1. zirconium(III) nitride [Fm-3m, no. 225], random substitution of zirconium by tungsten, defect-to-lattice-site ratio 2.9:100, corresponding to 6% of the zirconium positions: LDA on PBEsol geometries DOS at EF 0.32 states/(eV atom)
2. elemental ruthenium [P63/mmc, no. 194], random substitution of ruthenium by bromine, 6.2 defects per 100 lattice sites: r²SCAN on PBEsol geometries DOS at EF 0.83 states/(eV atom)
3. iridium [Fm-3m, no. 225], random substitution of iridium by molybdenum, 12.0 defects per 100 lattice sites: DFT (PBEsol) DOS at EF 0.83 states/(eV atom)
4. HfAl3 [I4/mmm, no. 139], self-supporting film (orientation (112), thickness 1.41 nm), D0₂₂ structure, 6 atomic layers: PBEsol on rescaled r²SCAN geometries DOS at EF 0.440 states/(eV atom)
5. wolfram [Im-3m, no. 229], random substitution of tungsten by indium, 3.0 defects per 100 lattice sites: r²SCAN on PBEsol geometries DOS at EF 0.39 states/(eV atom)
6. titanium disilicide [Fddd, no. 70], random substitution of silicon by indium, defect-to-lattice-site ratio 11.9:100, corresponding to 18% of the silicon positions: r²SCAN on PBEsol geometries DOS at EF 0.47 states/(eV atom)
7. nickel monosilicide [Pnma, no. 62], random substitution of nickel by molybdenum, defect-to-lattice-site ratio 12.0:100, corresponding to 24% of the nickel positions: LDA on PBEsol geometries (remark: a cell changed shape, which a film might not allow) DOS at EF 0.41 states/(eV atom)
8. trichromium silicide [Pm-3n, no. 223], randomly distributed Cr vacancies, 8% of Cr sites or 6.2 defects per 100 total sites, initial magnetic moments parallel: r²SCAN on PBEsol geometries (remark: from only one cell; this functional tends to overestimate metals' moments) DOS at EF 0.61 states/(eV atom)